Computed values

We ran PBEsol on ZrO2 (space group Pca2_1, #29) and found that its harmonic mean of the directional hole effective masses is 1.929 mₑ. We ran MACE-MPA-0 (machine-learned potential) on Hf3SnS8 (space group P-4m2, #115) and found that its lowest optical phonon frequency at Γ (imaginary shown as negative) is -33.17 cm⁻¹. We ran PBE on NbP (space group I41md) (+2.25% biaxial strain in the (001) plane) and found that its lowest optical phonon frequency at Γ (imaginary shown as negative) is 168.2 cm⁻¹. When Mn2GaAlPb2 (space group P4mm) is calculated with WC (remark: doubtful: it includes the strain energy of another functional's geometry), the formation energy from the elements is 0.19 eV/atom.